transition-state theory on optB88-vdW//r²SCAN+rVV10 run on amorphous Al2O3 with 7.2 OH/nm², reaction O-H* + MoCl5 → O-MoCl4* + HCl at a full inhibitor layer of butylphosphonic acid (bound by BuPO3H2 + OH* → PC4H10O3* + H2O; 5.4 per nm²), less one molecule per cell,, 1.11 nm² supercell, gas pressure 10 Pa (remark: not checked against measurements; from a constrained structure, not a true saddle; one patch of a glass that a learned potential made; the reference layer relaxed to a lower form; the slab has a lower form; the true top may be higher; with estimated vibrations) finished: log10 of the net rate per site in s⁻¹, ignoring competing reactions (250 °C) = -14.9, log10 of the net rate per site in s⁻¹, ignoring competing reactions (400 °C) = -12.1, log10 of the net rate per site in s⁻¹, ignoring competing reactions (550 °C) = -10.3
transition-state theory on rev-vdW-DF2//r²SCAN+rVV10 run on bare Cu(111), reaction HfCp(NMe2)3 → Hf(C5H5)(NMe2)2* + NMe2* (HfCp(NMe2)3 = (cyclopentadienyl)tris(dimethylamido)hafnium) at a full inhibitor layer of methanethiol (bound by MeSH → CH3S* + ½ H2; 6.1 per nm²), less one molecule per cell,, 1.48 nm² cell, gas at 10 Pa (remark: not checked against measurements; an unconfirmed saddle; the inhibitors move aside, over an unknown barrier; the product can fall back, so it assumes a further step that takes 1 s; with estimated vibrations) finished: log10 of the net rate per site in s⁻¹, ignoring competing reactions (150 °C) = -22.7, log10 of the net rate per site in s⁻¹, ignoring competing reactions (250 °C) = -21.7, log10 of the net rate per site in s⁻¹, ignoring competing reactions (350 °C) = -20.9
transition-state theory on r²SCAN+rVV10 run on clean TiN(100) surface, reaction C3H9Si* + H2 → C3H10Si + H* at a full inhibitor layer of chlorotrimethylsilane (bound by SiMe3Cl → SiC3H9* + Cl*; 2.2 per nm²), 1.78 nm² supercell, gas pressure 10 Pa (remark: this method missed its lab check on layers' densities and losses; the loss may only thin the layer) finished: log10 of the net rate per site in s⁻¹, ignoring competing reactions (150 °C) = -5.5, log10 of the net rate per site in s⁻¹, ignoring competing reactions (250 °C) = -4.0, log10 of the net rate per site in s⁻¹, ignoring competing reactions (350 °C) = -2.9, log10 of the net rate per site in s⁻¹, ignoring competing reactions (450 °C) = -2.1
transition-state theory on optB88-vdW//r²SCAN+rVV10 run on amorphous SiO2 with 4.1 OH/nm², reaction C5H13O2Si* + H2O → C5H14O3Si + H* at a full inhibitor layer of trimethoxy(propyl)silane (bound by Si(nPr)(OMe)3 + H* → SiC5H13O2* + CH4O; 2.8 per nm²), 1.45 nm² supercell, gas pressure 10 Pa (remark: r2SCAN+rVV10 missed its lab check on layers' densities and losses; one patch of a glass that a learned potential made; the loss may only thin the layer; the slab has a lower form) finished: log10 of the net rate per site in s⁻¹, ignoring competing reactions (150 °C) = -11.1, log10 of the net rate per site in s⁻¹, ignoring competing reactions (250 °C) = -9.0, log10 of the net rate per site in s⁻¹, ignoring competing reactions (350 °C) = -7.5, log10 of the net rate per site in s⁻¹, ignoring competing reactions (450 °C) = -6.5
transition-state theory on HSE06-D3(BJ)//r²SCAN+rVV10 run on amorphous Si3N4 with 4.3 NH2 and 4.3 NH per nm², reaction Ru(dmbd)(CO)3 → RuC9H10O3(NH2)* (in which the surface's Si-N bond parts, with what it took from the surface in brackets; Ru(dmbd)(CO)3 = tricarbonyl(2,3-dimethylbutadiene)ruthenium), 1.16 nm² cell, gas at 10 Pa (remark: r2SCAN+rVV10 missed its lab check on sticking probabilities; its edge-sharing tetrahedra may be unusually reactive; one patch of a glass that a learned potential made; the product can fall back, so it assumes a further step that takes 1 s; the slab has a lower form; with estimated vibrations) finished: log10 of the net rate per site in s⁻¹, ignoring competing reactions (150 °C) = -15.0, log10 of the net rate per site in s⁻¹, ignoring competing reactions (250 °C) = -12.8, log10 of the net rate per site in s⁻¹, ignoring competing reactions (350 °C) = -11.4, log10 of the net rate per site in s⁻¹, ignoring competing reactions (450 °C) = -11.6
transition-state theory on rev-vdW-DF2//r²SCAN+rVV10 run on bare (110) face of tungsten, reaction Mo(NtBu)2(NMe2)2 → Mo(NtBu)(NMe2)2* + NtBu* (Mo(NtBu)2(NMe2)2 = bis(tert-butylimido)bis(dimethylamido)molybdenum) at a full inhibitor layer of acetylacetone (enol) (bound by Hacac → C5H7O2* + ½ H2; 2.7 per nm²), 1.48 nm² supercell, gas pressure 10 Pa (remark: not checked against measurements; from a constrained structure, not a true saddle; the final products' energy is unknown; with estimated vibrations) finished: log10 of the net rate per site in s⁻¹, ignoring competing reactions (150 °C) = -100.1, log10 of the net rate per site in s⁻¹, ignoring competing reactions (250 °C) = -82.3, log10 of the net rate per site in s⁻¹, ignoring competing reactions (350 °C) = -70.1
transition-state theory on HSE06-D3(BJ)//r²SCAN+rVV10 run on amorphous HfO2 with 6.7 OH/nm², reaction OH* + PhPO3H2 → C6H6O3P* + H2O (with further changes of bonds; PhPO3H2 = phenylphosphonic acid), 1.19 nm² supercell, gas pressure 10 Pa (remark: r2SCAN+rVV10 missed its lab check on sticking probabilities; one patch of a glass that a learned potential made; other bonds change too; with estimated vibrations) finished: log10 of the net rate per site in s⁻¹, ignoring competing reactions (150 °C) = 4.3, log10 of the net rate per site in s⁻¹, ignoring competing reactions (250 °C) = 4.3, log10 of the net rate per site in s⁻¹, ignoring competing reactions (350 °C) = 4.2, log10 of the net rate per site in s⁻¹, ignoring competing reactions (450 °C) = 4.2
transition-state theory on optB88-vdW//r²SCAN+rVV10 run on bare (0001) face of ruthenium, reaction HfCpCl3 → C5H4Cl3Hf* + H* (by C-H scission; HfCpCl3 = trichloro(cyclopentadienyl)hafnium) at a full inhibitor layer of (dimethylamino)trimethylsilane (bound by SiMe3(NMe2) → SiC5H14N* + ½ H2; 1.9 per nm²), 1.57 nm² supercell, gas pressure 10 Pa (remark: not checked against measurements; from a constrained structure, not a true saddle; the inhibitors move aside, over an unknown barrier; the top may be a constrained point on the way into the layer; with estimated vibrations) finished: log10 of the net rate per site in s⁻¹, ignoring competing reactions (150 °C) = -2.5, log10 of the net rate per site in s⁻¹, ignoring competing reactions (250 °C) = -2.4, log10 of the net rate per site in s⁻¹, ignoring competing reactions (350 °C) = -2.3